r²SCAN+rVV10 gives the reaction Si-O + NH3 → Si-NH2 + H-O of one molecule with one Si-O bond in a-La2Si2O7 (at one 1.63 Å bond picked for a low transition state, with the attacked Si bonded to 4 O, and the leaving O to 1 Si and 2 La at angles of 100° and 130° to the bond, with the molecule beside it, before it reacts) (remark: a learned potential made the glass; other bonds change too) a Bader charge of the attacked Si of 3.21 e, a Bader charge of the leaving O of -1.54 e, a Bader charge of the molecule's N of -1.36 e and a Bader charge of the transferred H of 0.44 e.
r²SCAN+rVV10 gives the reaction Si-O + HCl → Si-Cl + H-O of one molecule with one Si-O bond in B/P co-doped amorphous silica (3 B and 2 P per 14 Si, Si28B6P4O75 supercell) (at one 1.6 Å bond picked for a low product, with the attacked Si bonded to 4 O, and the leaving O to 1 B and 1 Si at an angle of 140° to the bond, before the molecule comes) (remark: the glass is a bond-switching model) a Bader charge of the attacked Si of 3.28 e and a Bader charge of the leaving O of -1.62 e.
r²SCAN+rVV10 predicts that the reaction Si-O + CH3OH → Si-OCH3 + H-O of one molecule with one Si-O bond in organosilicate glass (SiCOH) with CH2 as a quarter of its bridges (modelled as Si32C16O48H32) (at one 1.64 Å bond picked for a low product, with the attacked Si bonded to 3 O and 1 C, and the leaving O to 2 Si at an angle of 135° to the bond, with the molecule beside it, before it reacts) (remark: the glass is a bond-switching model) has a Bader charge of the attacked Si of 3.15 e, a Bader charge of the leaving O of -1.63 e, a Bader charge of the molecule's O of -1.20 e and a Bader charge of the transferred H of 0.64 e.
r²SCAN+rVV10 predicts that the reaction Si-O + NH3 → Si-NH2 + H-O of one molecule with one Si-O bond in BSG (Si30B8O72, B:Si = 4:15) (at one 1.63 Å bond picked for a low transition state and for a low product, with the attacked Si bonded to 4 O, and the leaving O to 1 B and 1 Si at an angle of 137° to the bond, with the molecule beside it, before it reacts) (remark: the glass is a bond-switching model) has a Bader charge of the attacked Si of 3.26 e, a Bader charge of the leaving O of -1.62 e, a Bader charge of the molecule's N of -1.39 e and a Bader charge of the transferred H of 0.48 e.
r²SCAN+rVV10 predicts that the reaction Si-OH + H2S → Si-SH + H2O of one molecule with one Si-OH bond in Si36O75H6 model of amorphous SiO2 with a 1:6 OH-to-Si ratio (at one 1.61 Å bond picked as typical, with the attacked Si bonded to 4 O, and the leaving O to 1 H and 1 Si at an angle of 117° to the bond, before the molecule comes) (remark: the glass is a bond-switching model) has a Bader charge of the attacked Si of 3.26 e and a Bader charge of the leaving O of -1.47 e.
r²SCAN+rVV10 predicts that the reaction Si-O + NH3 → Si-NH2 + H-O of one molecule with one Si-O bond in a-Hf2Si2O5N2 (at one 1.61 Å bond picked for a low transition state, with the attacked Si bonded to 3 O and 1 N, and the leaving O to 1 Si and 1 Hf at an angle of 166° to the bond, before the molecule comes) (remark: a learned potential made the glass) has a Bader charge of the attacked Si of 3.22 e and a Bader charge of the leaving O of -1.49 e.
r²SCAN+rVV10 gives the reaction Si-O + H2S → Si-SH + H-O of one molecule with one Si-O bond in amorphous SiOCN with 11 at.% H (Si40O40N18C10H14 model) (at one 1.66 Å bond picked as typical, with the attacked Si bonded to 2 O, 1 N and 1 C, and the leaving O to 2 Si at an angle of 120° to the bond, in the product) (remark: the glass is a bond-switching model; the attacked bond doesn't fully break) a Bader charge of the attacked Si of 2.95 e, a Bader charge of the leaving O of -1.53 e, a Bader charge of the molecule's S of -0.59 e and a Bader charge of the transferred H of 0.67 e.
r²SCAN+rVV10 predicts that the reaction Si-O + H2 → Si-H + H-O of one molecule with one Si-O bond in a-ZrSiO4 (pristine network, typical Si–O bond of 1.65 Å (attacked Si: 4 O, leaving O: 1 Si, 2 Zr at 98° and 139° to the bond)) (remark: a learned potential made the glass) has a Bader charge of the attacked Si of 3.22 e and a Bader charge of the leaving O of -1.50 e.
r²SCAN+rVV10 predicts that the reaction Si-CH3 + HBr → Si-Br + CH4 of one molecule with one Si-CH3 bond in carbon-doped oxide (SiCOH) with one CH3 for every three Si (amorphous Si30C10O55H30 model) (for a single bond of 1.83 Å chosen as representative, the attacked Si having 3 O and 1 C nearest neighbours and the leaving C having 3 H and 1 Si at 109°, 111° and 112° to the bond, molecule adjacent prior to reaction) (remark: the glass is a bond-switching model) has a Bader charge of the attacked Si of 3.16 e, a Bader charge of the leaving C of -0.77 e, a Bader charge of the molecule's Br of -0.16 e and a Bader charge of the transferred H of 0.17 e.
r²SCAN+rVV10 gives the reaction Si-H + CH3OH → Si-OCH3 + H2 of one molecule with one Si-H bond in a-Si:H with 10 at.% H (H12Si108 model) (at one 1.49 Å bond picked for a low product, with the attacked Si bonded to 1 H and 3 Si, and the leaving H to 1 Si, with the molecule beside it, before it reacts) (remark: a learned potential made the glass) a Bader charge of the attacked Si of 0.66 e, a Bader charge of the leaving H of -0.63 e, a Bader charge of the molecule's O of -1.18 e and a Bader charge of the transferred H of 0.59 e.
r²SCAN+rVV10 gives the reaction Si-O + NH3 → Si-NH2 + H-O of one molecule with one Si-O bond in reduced-density amorphous SiO2 (at one 1.63 Å bond picked for a low transition state and for a low product, with the attacked Si bonded to 4 O, and the leaving O to 2 Si at an angle of 160° to the bond, in the product) (remark: the glass is a bond-switching model) a Bader charge of the attacked Si of 3.23 e, a Bader charge of the leaving O of -1.48 e, a Bader charge of the molecule's N of -1.66 e and a Bader charge of the transferred H of 0.64 e.
r²SCAN+rVV10 predicts that the reaction Si-H + HBr → Si-Br + H2 of one molecule with one Si-H bond in Si-rich a-SiN:H with 13 at.% H (Si52N56H16 model) (at one 1.48 Å bond picked as typical, with the attacked Si bonded to 1 H, 2 N and 1 Si, and the leaving H to 1 Si, in the product) (remark: the glass is a bond-switching model) has a Bader charge of the attacked Si of 1.77 e and a Bader charge of the molecule's Br of -0.69 e.
r²SCAN+rVV10 gives the reaction Si-O + HF → Si-F + H-O of one molecule with one Si-O bond in a-Y2Si2O7 (one 1.58 Å bond selected for a low-lying TS, attacked Si [4 O], leaving O [1 Si, 2 Y], angles 99°, 158° to the bond, product) (remark: a learned potential made the glass; other bonds change too; the molecule splits at another bond first; the attacked bond doesn't fully break) a Bader charge of the attacked Si of 3.22 e, a Bader charge of the leaving O of -1.50 e, a Bader charge of the molecule's F of -0.86 e and a Bader charge of the transferred H of 0.67 e.
r²SCAN+rVV10 predicts that the reaction Si-O + NH3 → Si-NH2 + H-O of one molecule with one Si-O bond in amorphous HfSiO4 (at one 1.62 Å bond picked as typical, with the attacked Si bonded to 4 O, and the leaving O to 2 Si at an angle of 133° to the bond, before the molecule comes) (remark: a learned potential made the glass) has a Bader charge of the attacked Si of 3.25 e and a Bader charge of the leaving O of -1.62 e.
r²SCAN+rVV10 predicts that the reaction Si-O + NH3 → Si-NH2 + H-O of one molecule with one Si-O bond in amorphous CaMgSi2O6 (at one 1.68 Å bond picked as typical, with the attacked Si bonded to 4 O, and the leaving O to 2 Si and 1 Ca at angles of 89° and 124° to the bond, with the molecule beside it, before it reacts) (remark: a learned potential made the glass; other bonds change too) has a Bader charge of the attacked Si of 3.21 e, a Bader charge of the leaving O of -1.66 e, a Bader charge of the molecule's N of -1.28 e and a Bader charge of the transferred H of 0.46 e.
r²SCAN+rVV10 predicts that the reaction Si-N + HCl → Si-Cl + H-N of one molecule with one Si-N bond in hydrogenated amorphous silicon carbonitride (SiCN:H) with 21% H (modelled as Si46N32C26H28) (at one 1.71 Å bond picked for a low transition state and as typical, with the attacked Si bonded to 1 H and 3 N, and the leaving N to 1 H and 2 Si at angles of 92° and 131° to the bond, with the molecule beside it, before it reacts) (remark: the glass is a bond-switching model) has a Bader charge of the attacked Si of 2.97 e, a Bader charge of the leaving N of -2.01 e, a Bader charge of the molecule's Cl of -0.49 e and a Bader charge of the transferred H of 0.40 e.
r²SCAN+rVV10 gives the reaction Si-CH3 + H2S → Si-SH + CH4 of one molecule with one Si-CH3 bond in Si22C22O33H66 supercell representing low-k OSG (SiCOH) with one terminal methyl per Si (pre-reaction complex at one 1.85 Å Si–C bond chosen for a low-energy transition state, attacked Si bonded to 2 O and 2 C, leaving C bonded to 3 H and 1 Si at 111°, 111° and 113° to that bond) (remark: the glass is a bond-switching model) a Bader charge of the attacked Si of 3.04 e, a Bader charge of the leaving C of -0.76 e, a Bader charge of the molecule's S of 0.06 e and a Bader charge of the transferred H of -0.02 e.
r²SCAN+rVV10 gives the reaction Si-CH3 + CH3OH → Si-OCH3 + CH4 of one molecule with one Si-CH3 bond in Si40C44H60 model of a-SiC:H at 42 at% H (one representative 1.86 Å Si–C bond, attacked Si bonded to 4 C, leaving C bonded to 3 H and 1 Si at 107°, 113° and 114° to the bond, product state) (remark: the glass is a bond-switching model) a Bader charge of the attacked Si of 2.89 e and a Bader charge of the molecule's O of -1.41 e.